DFT results

a-Al2O3 functionalized with OH at 7.2 groups/nm², O atom (bonded to C and Hf; accepting an H bond from O; one of 2 alike) of intact adsorbed Hf(OMe)4, coverage 0.90 per nm² by r2SCAN ΔSCF on r2SCAN+rVV10 geometries (remark: not checked against measurements; one small patch, and a learned potential made the glass; the surface is metastable, as it has a lower form; partly dissociated, with a bond stretched by over 18%; a bond of the surface opens) → change in oxygen 1s binding energy from that of oxygen bonded to carbon and hafnium in hafnium(IV) methoxide vapour -1.09 eV, initial-state part of the O 1s shift (relative to O bonded to C and Hf in gaseous Hf(OMe)4) -0.14 eV, final-state (screening) part of the O 1s shift (relative to O bonded to C and Hf in gaseous Hf(OMe)4) -0.95 eV
amorphous SiO2 on amorphous InGaZnO4 (model 2), O atom (bonded to 1 H at 0.97 Å and 2 Ga at 1.95 Å; bonded to the added H; 4.1 Å into the amorphous InGaZnO4 from the interface) at N on O's site with added H (charge +4; spin moment 2 μB; 2.6 Å into the amorphous InGaZnO4 from the interface) in a stack by r2SCAN ΔSCF on HSE06 geometries (remark: atoms' shifts narrowly missed their lab check; one small model of the interface; the mean of any spin-split line; includes a wider rearrangement of the stack) → ΔBE(O 1s) vs. the interior mean of defect-free amorphous InGaZnO4 3.35 eV
clean C54 TiSi2(001) surface, O atom (bonded to N, and to Ti of the surface) of intact adsorbed N2O, coverage 0.64 per nm² by RPBE ΔSCF on r2SCAN+rVV10 geometries (remark: not checked against measurements; the thin slab distorts; the surface is metastable, as it has a lower form; at best metastable, as a reacted form is lower) → O 1s CLS vs. N-bonded O in gas-phase N2O (WF of the adsorbate-free surface added) -6.91 eV
(010)-oriented monoclinic ZrO2 between two (001)-oriented TiN electrodes with O added at an areal density of 5.5 nm⁻², O atom (bonded to 1 Ti at 1.78 Å and 1 Zr at 2.04 Å with an angle of 149°; 2.0 Å from the defect's centre; 2.0 Å into the monoclinic ZrO2(010) from the electrode's outer plane) at a Ti vacancy (in the electrode's outer plane) in a stack by r2SCAN ΔSCF (remark: atoms' shifts narrowly missed their lab check; one small model of the interface; includes a wider rearrangement of the stack; atoms move off their sites; the shift's zero is unsure by a few tenths of an eV) → O 1s core-level shift relative to the mean binding energy 3 to 5.5 Å from the metal in defect-free monoclinic ZrO2(010) -0.32 eV
Al2O3/SiO2 on Si(001), mean line of the regular O atoms inside the amorphous SiO2 on the channel's lower face in a stack by r2SCAN ΔSCF on HSE06 geometries (remark: one small model of the interface; includes this model's interface dipole) → O 1s BE shift (vs. mean line inside the a-SiO2 on top of the channel) -0.24 eV
α-quartz silicon dioxide (No. 154), C_Si–Na_i center, charge +1, atom: O with 1 C at 1.42 Å, 1 Si at 1.67 Å and 1 Na at 2.25 Å, 1.4 Å from the defect by HSE06 ΔSCF on r2SCAN geometries (remark: such values missed their lab check) → O 1s binding energy shift with respect to the pristine bulk 1.51 eV
a-ZrO2/a-Al2O3 stack, O atom (bonded to 1 Al at 1.86 Å and 2 Zr at 2.05 to 2.13 Å; 2.9 Å from the defect's centre; 1.6 Å into the amorphous ZrO2 from the interface) at an O vacancy (charge +1; spin moment 1 μB; 3.1 Å into the amorphous ZrO2 from the interface) in a stack by PBEsol ΔSCF on HSE06 geometries (remark: atoms' shifts narrowly missed their lab check; one small model of the interface; the mean of any spin-split line; includes a wider rearrangement of the stack) → ΔBE(O 1s) vs. the interior mean of defect-free amorphous ZrO2 0.91 eV
melt-quenched amorphous InGaZnO4 (quench rate 270 K/ps), O atom (of a hydroxyl; neighbours Zn at 2.03 Å (which has 4 O), In at 2.21 Å (6 O), In at 2.62 Å (6 O); H at 0.978 Å; 0.98 Å from the defect) at an O vacancy holding two H (charge +2; as one H on metal and a hydroxyl; the missing O was bonded to 1 In, 1 Ga and 2 Zn; nearest metals Ga at 1.8 Å, Zn at 2.1 Å, In at 2.3 Å, Zn at 2.5 Å and Zn at 3.3 Å) by LAK ΔSCF on r2SCAN geometries (remark: a learned potential made the glass; without the cell's charged background, about 0.2 eV higher per unit of positive charge) → O 1s core-level shift (CLS) from the mean O binding energy in the pristine film 0.93 eV
SiO2 on Si(001) (model 4), O atom (bonded to 2 Si at 1.61 Å with an angle of 142°; 2.5 Å into the amorphous SiO2 from the interface) in a stack by PBEsol ΔSCF on HSE06 geometries (remark: atoms' shifts narrowly missed their lab check; one small model of the interface) → core-level shift (CLS) of O 1s from its mean binding energy at interior sites of the amorphous SiO2 -0.26 eV, O 1s binding-energy shift in the initial-state approximation, referenced to the mean line inside the amorphous SiO2 layer 0.02 eV, final-state (relaxation) component of the O 1s chemical shift referenced to the mean peak position inside the amorphous SiO2 -0.28 eV
amorphous In-Ga-Zn-O (In:Ga:Zn = 1:3:2), O atom (neighbours Ga at 1.87 Å (which has 4 O), Ga at 1.88 Å (4 O), Ga at 2.04 Å (5 O)), defect-free, quenched sample 2 by LAK ΔSCF on r2SCAN geometries (remark: not checked against measurements; a learned potential made the glass) → O 1s core-level shift (CLS) from the mean O binding energy in the pristine film 0.57 eV
amorphous In-Ga-Zn-O (In:Ga:Zn = 2:1:1), O atom (neighbours Ga at 1.92 Å (which has 5 O), In at 2.08 Å (6 O), In at 2.11 Å (6 O)), defect-free, quenched sample 4 by r2SCAN ΔSCF (remark: not checked against measurements; a learned potential made the glass) → O 1s core-level shift (CLS) from the mean O binding energy in the pristine film -0.58 eV
a-InGaO (In:Ga = 3:1), O atom (of a hydroxyl; neighbours Ga at 2.12 Å (which has 5 O), In at 2.23 Å (5 O), In at 2.25 Å (5 O); H at 0.989 Å; 0.99 Å from the defect) at interstitial H (charge +1; as a hydroxyl; nearest metals In at 2.4 Å, Ga at 2.6 Å, In at 2.7 Å, In at 2.9 Å and Ga at 3.2 Å) by HSE06 ΔSCF on r2SCAN geometries (remark: a learned potential made the glass; without the cell's charged background, about 0.2 eV higher per unit of positive charge) → O 1s core-level shift (CLS) from the mean O binding energy in the pristine film 2.22 eV
TiN(001)/a-HfO2/TiN(001) stack with 5.2 extra O atoms per nm², O atom (bonded to 1 Si at 1.66 Å and 2 Hf at 2.23 to 2.27 Å; bonded to the added Si; 2.0 Å into the amorphous HfO2 from the electrode's outer plane) at Si on Ti's site (0.9 Å outside the electrode's outer plane) in a stack by r2SCAN ΔSCF (remark: atoms' shifts narrowly missed their lab check; one small model of the interface; the stack has a lower, rebuilt form; includes a wider rearrangement of the stack; atoms move off their sites; the shift's zero is unsure by a few tenths of an eV) → ΔE_B(O 1s) relative to the mean E_B 3 to 5.5 Å from the metal in amorphous HfO2 without the defect 0.58 eV
bare Si(100) p(2×2) surface with tilted dimers, O atom (bonded to C; one of 2 alike) of intact adsorbed CoCp(CO)2, coverage 0.85 per nm² by HSE06 ΔSCF on r2SCAN+rVV10 geometries (remark: not checked against measurements; partly dissociated, with a bond stretched by over 18%; less sure, as electrons probably drifted into a level that the hole pulls down) → core-level O 1s binding-energy shift (relative to O bonded to C in gaseous CoCp(CO)2) -0.50 eV
amorphous In2O3, O atom (of a hydroxyl; neighbours In at 2.16 Å (which has 5 O), In at 2.33 Å (5 O), In at 2.34 Å (6 O); H at 0.967 Å; 0.97 Å from the defect) at interstitial H (charge +1; as a hydroxyl; nearest metals In at 2.7 Å, In at 2.7 Å, In at 2.7 Å, In at 2.8 Å and In at 2.9 Å) by HSE06 ΔSCF on r2SCAN geometries (remark: a learned potential made the glass; without the cell's charged background, about 0.2 eV higher per unit of positive charge) → O 1s core-level shift (CLS) from the mean O binding energy in the pristine film 1.49 eV
SiO2 on fully relaxed (001) Si0.5Ge0.5, O atom (bonded to 2 Si at 1.62 to 1.63 Å with an angle of 148°; 4.8 Å into the amorphous SiO2 from the interface) in a stack by PBEsol ΔSCF on HSE06 geometries (remark: atoms' shifts narrowly missed their lab check; one small model of the interface; the alloy is an ordered stand-in) → core-level shift (CLS) of O 1s from its mean binding energy at interior sites of the amorphous SiO2 0.03 eV, O 1s binding-energy shift in the initial-state approximation, referenced to the mean line inside the amorphous SiO2 layer 0.16 eV, final-state (relaxation) component of the O 1s chemical shift referenced to the mean peak position inside the amorphous SiO2 -0.13 eV
am-Ga2O3, O atom (neighbours Ga at 1.92 Å (which has 5 O), Ga at 1.96 Å (3 O), Ga at 2.03 Å (5 O), Ga at 2.10 Å (5 O); 3.53 Å from the defect) at an O vacancy (charge 0; the missing O was bonded to 3 Ga; nearest metals Ga at 1.2 Å, Ga at 1.9 Å, Ga at 2.5 Å, Ga at 3.3 Å and Ga at 3.4 Å) by HSE06 ΔSCF on r2SCAN geometries (remark: not checked against measurements; a learned potential made the glass; includes a lasting rearrangement of the glass) → O 1s core-level shift (CLS) from the mean O binding energy in the pristine film -0.01 eV
amorphous In-Ga-Zn-O (In:Ga:Zn = 1:2:1), O atom (neighbours Ga at 1.82 Å (which has 3 O), Zn at 1.93 Å (4 O), In at 2.08 Å (5 O); 2.62 Å from the defect) at an O vacancy holding one H (charge +1; as H on metal; the missing O was bonded to 1 In and 2 Ga; nearest metals Ga at 1.8 Å, In at 1.9 Å, Ga at 2.2 Å, Ga at 3.6 Å and Ga at 3.7 Å) by r2SCAN ΔSCF (remark: not checked against measurements; a learned potential made the glass; includes a lasting rearrangement of the glass; without the cell's charged background, about 0.2 eV higher per unit of positive charge) → O 1s core-level shift (CLS) from the mean O binding energy in the pristine film -0.14 eV
a-GaZnO (Ga:Zn = 2:1), O atom (neighbours Ga at 1.79 Å (which has 4 O), Ga at 1.82 Å (5 O); 3.53 Å from the defect) at an O vacancy holding one H (charge -1; as H on metal; the missing O was bonded to 2 Ga and 2 Zn; nearest metals Ga at 1.1 Å, Ga at 1.7 Å, Zn at 2.5 Å, Ga at 3.2 Å and Zn at 3.4 Å) by LAK ΔSCF on r2SCAN geometries (remark: not checked against measurements; a learned potential made the glass; metals trap two of the electrons, and in HSE06 such forms are almost never as stable as charge +1; includes a lasting rearrangement of the glass; without the cell's charged background, about 0.2 eV higher per unit of positive charge) → O 1s core-level shift (CLS) from the mean O binding energy in the pristine film -0.97 eV
0.5 ML O(3-fold hollow)/Mo(110)-(2×1), O atom (bonded to C) of intact adsorbed tricarbonyl(1,3-cyclohexadiene)ruthenium, coverage 0.89 per nm² by RPBE ΔSCF on r2SCAN+rVV10 geometries (remark: not checked against measurements; at best metastable, as a reacted form is lower) → core-level O 1s binding-energy shift (relative to O bonded to C in gaseous Ru(chd)(CO)3, after adding the adsorbate-free surface's work function) -1.24 eV
monoclinic HfO2(001) on amorphous SiO2, O atom (bonded to 1 Si at 1.66 Å and 2 Hf at 2.16 to 2.35 Å; 3.1 Å from the defect's centre; 0.4 Å into the monoclinic HfO2 from the interface) at an O vacancy (charge +2; 1.8 Å into the monoclinic HfO2 from the interface) in a stack by HSE06 ΔSCF (remark: atoms' shifts narrowly missed their lab check; one small model of the interface; atoms move off their sites) → O 1s binding energy shift with respect to the average peak position within the monoclinic HfO2 without the defect 1.54 eV
monoclinic ZrO2(001) film on an amorphous SiO2 substrate, mean line of the regular O atoms inside the amorphous SiO2 in a stack by r2SCAN ΔSCF on HSE06 geometries (remark: one small model of the interface; includes this model's interface dipole) → E_B(O 1s) − mean E_B(O 1s, monoclinic ZrO2 interior) 2.08 eV
SnO(001) with an amorphous Al2O3 overlayer, O atom (bonded to 3 Al at 1.84 to 1.88 Å; 6.1 Å into the amorphous Al2O3 from the interface) in a stack by r2SCAN ΔSCF on HSE06+D3(BJ) geometries (remark: atoms' shifts narrowly missed their lab check; one small model of the interface; includes this model's interface dipole) → O 1s BE shift (reference: mean peak position inside the SnO) 1.01 eV
a-InZnO (In:Zn = 1:1), O atom (neighbours Zn at 1.93 Å (which has 4 O), Zn at 1.99 Å (4 O), Zn at 2.06 Å (4 O), In at 2.15 Å (6 O); 2.69 Å from the defect) at interstitial H (charge -1; as H on metal; nearest metals Zn at 1.7 Å, Zn at 1.8 Å, In at 2.8 Å, Zn at 2.9 Å and Zn at 3.1 Å) by HSE06 ΔSCF on r2SCAN geometries (remark: not checked against measurements; a learned potential made the glass; usually not the lowest form at this charge; without the cell's charged background, about 0.2 eV higher per unit of positive charge) → O 1s core-level shift (CLS) from the mean O binding energy in the pristine film -0.03 eV
monoclinic zirconium dioxide (No. 14), Si_Zr–O_i center, charge -2, on the O site with 3 Zr at 2.05 to 2.16 Å, atom: O with 3 Zr at 2.05 to 2.34 Å and 4 O at 2.44 to 2.65 Å, part of the defect by PBEsol ΔSCF on r2SCAN geometries (remark: such values missed their lab check) → O 1s core-level shift with respect to the site-averaged pristine bulk value -1.10 eV
monoclinic hafnia, P_Hf defect, charge -1, atom: O with 3 Hf at 2.06 to 2.11 Å, 2.8 Å from the defect by HSE06 ΔSCF on r2SCAN geometries (remark: such values missed their lab check) → O 1s core-level shift relative to the same site in the perfect crystal -1.03 eV, O 1s core-level shift with respect to the site-averaged pristine bulk value -0.77 eV
bare Rh(111) slab, O atom (bonded to H and C) of intact adsorbed EtCOOH, coverage 1.01 per nm² by r2SCAN ΔSCF on r2SCAN+rVV10 geometries (remark: not checked against measurements) → core-level O 1s binding-energy shift (relative to O bonded to H and C in gaseous EtCOOH, after adding the adsorbate-free surface's work function) -1.71 eV, initial-state part of the O 1s shift (relative to O bonded to H and C in gaseous EtCOOH, after adding the adsorbate-free surface's work function) 1.27 eV, final-state (screening) part of the O 1s shift (relative to O bonded to H and C in gaseous EtCOOH, after adding the adsorbate-free surface's work function) -2.98 eV
hexagonal La2O3(0001) hydroxylated to 10.0 OH groups/nm², O atom (in CH3O3S; bonded to S; accepting an H bond from O) of the adsorbed product of the step OH* + MeSO3H → O3SMe* + H2O, coverage 0.83 per nm² by PBEsol ΔSCF on r2SCAN+rVV10 geometries (remark: not checked against measurements; one of several forms of this termination; the surface is metastable, as it has a lower form; the product may have lower forms; a little less sure, as it converged slowly) → O 1s XPS chemical shift from O bound to S in gas-phase methanesulfonic acid (MSA) -2.37 eV
amorphous In-Ga-Zn-O (In:Ga:Zn = 2:2:1), O atom (neighbours Zn at 1.96 Å (which has 4 O), In at 2.04 Å (6 O), In at 2.23 Å (5 O); 2.63 Å from the defect) at interstitial H (charge -1; as H on metal; nearest metals In at 1.8 Å, In at 2.1 Å, Ga at 3.3 Å, Zn at 3.4 Å and In at 3.6 Å) by HSE06 ΔSCF on r2SCAN geometries (remark: not checked against measurements; a learned potential made the glass; usually not the lowest form at this charge; without the cell's charged background, about 0.2 eV higher per unit of positive charge) → O 1s core-level shift (CLS) from the mean O binding energy in the pristine film -0.98 eV
amorphous HfO2 between W(110) electrodes with 6.2 more O per nm², O atom (bonded to 4 Hf at 2.09 to 2.26 Å; 3.6 Å into the amorphous HfO2 from the electrode's outer plane) in a stack by r2SCAN ΔSCF (remark: atoms' shifts narrowly missed their lab check; one small model of the interface; the stack has a lower, rebuilt form; the shift's zero is unsure by a few tenths of an eV) → O 1s XPS chemical shift referenced to the average binding energy of amorphous HfO2 sites 3 to 5.5 Å from the metal -0.04 eV
amorphous In-Ga-Zn oxide (In:Ga:Zn = 3:1:2), O atom (of a hydroxyl; neighbours Zn at 2.00 Å (which has 4 O), In at 2.21 Å (5 O), In at 2.27 Å (6 O); H at 0.971 Å; 0.97 Å from the defect) at interstitial H (charge +1; as a hydroxyl; nearest metals Zn at 2.2 Å, Ga at 2.5 Å, In at 2.6 Å, In at 2.9 Å and In at 2.9 Å) by LAK ΔSCF on r2SCAN geometries (remark: a learned potential made the glass; without the cell's charged background, about 0.2 eV higher per unit of positive charge) → O 1s core-level shift (CLS) from the mean O binding energy in the pristine film 1.82 eV
amorphous In-Ga-Zn-O (In:Ga:Zn = 1:1:2), O atom (neighbours Zn at 1.83 Å (which has 3 O), Ga at 1.85 Å (4 O), Zn at 1.95 Å (5 O); 3.5 Å from the defect) at an O vacancy holding one H (charge +1; as H on metal; the missing O was bonded to 1 Ga and 2 Zn; nearest metals Ga at 1.8 Å, Zn at 2.0 Å, Zn at 2.5 Å, Zn at 3.5 Å and Zn at 3.7 Å) by r2SCAN ΔSCF (remark: not checked against measurements; a learned potential made the glass; without the cell's charged background, about 0.2 eV higher per unit of positive charge) → O 1s core-level shift (CLS) from the mean O binding energy in the pristine film -0.13 eV